DFT results

r2SCAN+rVV10 gives a surface Zr atom (bonded to 6 O and H; 0.9 Å below the adsorbate-free surface's top heavy atom) beside intact adsorbed SiH2(NEt2)2 on clean monoclinic ZrO₂(1̄11) slab (coverage 0.75 per nm²) a shortest bond length Zr-O of 2.01 Å, a longest bond length Zr-O of 2.30 Å and a bond length Zr-H of 2.12 Å.